Calculated properties

According to MACE-MPA-0 (machine-learned potential), Mn3Hg2O5 [#139] has a lowest optical-branch frequency at the BZ center (negative for an imaginary mode) of 23.80 cm-1. According to GFN1-xTB (tight binding), Ge5C3 [#25] has a lowest optical-branch frequency at the BZ center (negative for an imaginary mode) of 56.29 cm-1. According to LDA, ordered Cd0.5Hg0.5Se [#156] has a lowest optical-branch frequency at the BZ center (negative for an imaginary mode) of 22.39 cm-1. At the PBEsol level, HgNaP [#186] shows a lowest optical-branch frequency at the BZ center (negative for an imaginary mode) of 15.94 cm-1.